First-principles data

Q: What does HISS+SOC give for the (100) surface of Au2SnBi (Pmmn) (11.0 Å film) (remark: doubtful)?
A: The near-Fermi-level density of states (DOS, window half-width ≈ 0.2 eV) is 0.335 states/eV per atom.

Task: estimate the GGA-PBEsol result for the (010) face of CoNiAs (Pnma, no. 62) (5.2 Å thick film).
Answer: near-Fermi-level density of states (DOS, window half-width ≈ 0.2 eV) 0.771 states/eV per atom

Q: What does r2SCAN+rVV10 give for the (10-10) face of Co3AuSn2 (P-3m1, no. 164) (7.5 Å thick film)?
A: The near-Fermi-level density of states (DOS, window half-width ≈ 0.2 eV) is 0.453 states/eV per atom, the spin polarization near the Fermi level is -19.80 % and the largest atomic spin magnetic moment is 2.100 μ_B.

Q: What does GGA-PBEsol give for the (11-20) face of Mg4Ag3Sn (R-3m, no. 166) (7.1 Å thick film)?
A: The near-Fermi-level density of states (DOS, window half-width ≈ 0.2 eV) is 0.302 states/eV per atom.

Q: What does HSE give for the (10-10) face of YNiSn (P-62m, no. 189) (6.2 Å thick film)?
A: The near-Fermi-level density of states (DOS, window half-width ≈ 0.2 eV) is 0.548 states/eV per atom.

Task: estimate the mBEEF result for NbPdSi (P-62m).
Answer: near-Fermi-level density of states (DOS, window half-width ≈ 0.2 eV) 0.822 states/eV per atom

Task: estimate the GGA-PBEsol result for the (001) face of PdNi4S8 (F-43m, no. 216) (9.4 Å thick film).
Answer: near-Fermi-level density of states (DOS, window half-width ≈ 0.2 eV) 0.543 states/eV per atom

Q: What does v2-sregTM give for the (100) surface of Ni5Ge (Cmmm) (7.1 Å film)?
A: The near-Fermi-level density of states (DOS, window half-width ≈ 0.2 eV) is 1.001 states/eV per atom, the spin polarization near the Fermi level is -44.26 % and the largest atomic spin magnetic moment is 0.503 μ_B.

Task: estimate the r²SCAN result for Sr6Pt2Au (P-31m, no. 162).
Answer: near-Fermi-level density of states (DOS, window half-width ≈ 0.2 eV) 0.481 states/eV per atom

Q: What does GGA-PBEsol give for the (001) face of MnP-type RhSb (12.6 Å thick film)?
A: The near-Fermi-level density of states (DOS, window half-width ≈ 0.2 eV) is 0.404 states/eV per atom.

Task: estimate the MGGAC result for the (11-20) face of platinum monoboride (PtB) (P-3m1, no. 164) (9.2 Å thick film).
Answer: near-Fermi-level density of states (DOS, window half-width ≈ 0.2 eV) 0.255 states/eV per atom

Task: estimate the HSE result for a (110)-cut slab of EuIn4 (with a thickness of about 9 Å).
Answer: near-Fermi-level density of states (DOS, window half-width ≈ 0.2 eV) 0.378 states/eV per atom, spin polarization near the Fermi level -2.75 % and largest atomic spin magnetic moment 7.033 μ_B

Task: estimate the HSE result for the (100) surface of MnFeAl2 (I-4m2) (7.2 Å film).
Answer: near-Fermi-level density of states (DOS, window half-width ≈ 0.2 eV) 0.262 states/eV per atom, spin polarization near the Fermi level 22.40 % and largest atomic spin magnetic moment 4.016 μ_B

Q: What does BEEF-vdW give for the (111) surface of VPd3 (Pm-3m) (4.4 Å film)?
A: The near-Fermi-level density of states (DOS, window half-width ≈ 0.2 eV) is 1.154 states/eV per atom, the spin polarization near the Fermi level is 45.75 % and the largest atomic spin magnetic moment is 1.746 μ_B.

Task: estimate the r²SCAN result for a (100)-cut slab of Ti2Pd2In (about 11 Å thick, orientation given in the ordered crystal's axes, with platinum in place of the outermost palladium) (remark: doubtful: the cells may be in different spin or electronic states, so their differences needn't come from the stated change).
Answer: near-Fermi-level density of states (DOS, window half-width ≈ 0.2 eV) 0.706 states/eV per atom

Task: estimate the r2SCAN+D3(BJ) result for the (10-11) surface of Ba2N (R-3m) (16.8 Å film).
Answer: near-Fermi-level density of states (DOS, window half-width ≈ 0.2 eV) 0.480 states/eV per atom

Task: estimate the r²SCAN result for the (0001) face of CoNi2Al4 (R-3m, no. 166) (12.9 Å thick film).
Answer: near-Fermi-level density of states (DOS, window half-width ≈ 0.2 eV) 0.163 states/eV per atom

Q: What does r2SCAN+SOC give for TiNb2Ga2 (P4/mbm, no. 127)?
A: The near-Fermi-level density of states (DOS, window half-width ≈ 0.2 eV) is 0.750 states/eV per atom.

Task: estimate the r²SCAN result for the (10-11) face of PtPd2Te6 (R-3, no. 148) (11.3 Å thick film).
Answer: near-Fermi-level density of states (DOS, window half-width ≈ 0.2 eV) 0.396 states/eV per atom

Task: estimate the HSEsol result for HfMoSi (P-62m, no. 189).
Answer: near-Fermi-level density of states (DOS, window half-width ≈ 0.2 eV) 0.770 states/eV per atom

Task: estimate the rev-vdW-DF2 result for a (101)-cut slab of Pt4Au (around 10 Å thick, {531} surface in the parent cubic setting).
Answer: near-Fermi-level density of states (DOS, window half-width ≈ 0.2 eV) 1.580 states/eV per atom

Task: estimate the HISS+SOC result for the (110) surface of ScPtPdIn (F-43m) (4.6 Å film) (remark: doubtful).
Answer: near-Fermi-level density of states (DOS, window half-width ≈ 0.2 eV) 0.389 states/eV per atom

Task: estimate the r²SCAN result for the (100) face of CoNiInSb (P21, no. 4) (9.7 Å thick film).
Answer: near-Fermi-level density of states (DOS, window half-width ≈ 0.2 eV) 0.817 states/eV per atom

Q: What does r²SCAN give for a (11-20)-cut slab of CaAuAs (thickness ≈ 11 Å, indices referred to the ordered cell)?
A: The near-Fermi-level density of states (DOS, window half-width ≈ 0.2 eV) is 0.266 states/eV per atom.